Simulation summary

HSE06 on r²SCAN geometries run on amorphous In-Ga-O with In:Ga = 2:1, In atom (with a share of the trapped electrons; neighbours O at 2.14, 2.24 and 2.30 Å; H at 2.10 Å; nearest metal Ga at 2.62 Å; 1.52 Å from the defect) at an O vacancy holding one H (charge -1; as H on metal; the missing O was bonded to 1 In and 2 Ga; nearest metals In at 1.5 Å, Ga at 2.1 Å, Ga at 2.1 Å, In at 3.2 Å and Ga at 3.4 Å) (remark: such values missed their lab check, which had only other elements; a learned potential made the glass; the structure isn't a minimum in HSE06; it may ionize in a larger cell; metals trap two of the electrons, and in HSE06 such forms are almost never as stable as charge +1) finished: indium-115 quadrupolar coupling C_Q = -362 MHz, η (EFG) = 0.37